Simulation summary

Crystal	Symmetry	Case	Theory	Result	measured
ordered CdSe0.25Te0.75	P-4m2	on the lattice of Hg4SeTe3	PBEsol	elastic-constant Debye temperature T_D 166.4 K	-
SnSi4C5	I-4m2	+1.5% biaxial strain in the (001) plane	PBE	strain-induced change in total energy 5.774 meV/atom; average of the two in-plane principal stresses (tension taken as positive) 5.307 GPa	-
Sn2SeCTe5	P3m1	-	rev-vdW-DF2	V/N 27.8 Å3/atom	-
GaAlLa2S6	P4/mmm	-	LAK	calculated electronic band gap 0.00 eV	-
CdSiN2	R3m	at 16 GPa	PBEsol+D3(BJ)	calculated electronic band gap 0.00 eV	-
SnPbO2	-	ultrathin sheet, +1% uniaxial strain in its plane, at right angles to a shortest lattice vector	HSE06	electron affinity (EA) 1.91 eV	-
TaTiN2	P3m1	+0.8% biaxial strain in the (0001) plane	PBEsol	calculated electronic band gap 0.00 eV	-
OsSb2	Pnnm	-1% uniaxial strain along [100]	PBEsol	wavenumber of the lowest-lying optical phonon at the Brillouin zone centre (negative if imaginary) 93.73 cm⁻¹	-
hexagonal diamond Si	-	+3.6% biaxial strain in the (0001) plane, other dimensions held	HSE06	calculated E_g^dir 1.120 eV	unstrained Si (diamond structure, Fd-3m): smallest direct gap = 3.35 eV (at Gamma point)
CuAu-ordered In0.5Ga0.5Sb	-	-1.6% uniaxial strain along [100]	PBEsol	lattice parameter c 6.381 Å; mass per unit volume 5.676 g/cm^3; mean NN distance 2.697 Å; shortest center-to-vertex distance in the Ga coordination polyhedron 2.661 Å; largest Ga–ligand distance in the first coordination shell 2.674 Å; mean transverse strain ε_trans 0.422 %	-
ordered Ni2Ge0.5Si0.5	Pmn21	-1% uniaxial strain along [010]	PET-MAD-S 1.6 (machine-learned potential)	strain-induced change in total energy 0.504 meV/atom; uniaxial stress (+ tensile, − compressive) -1.495 GPa	-
Sc3YIn4N8	P3m1	-	PBEsol	calculated E_g^dir 1.025 eV	-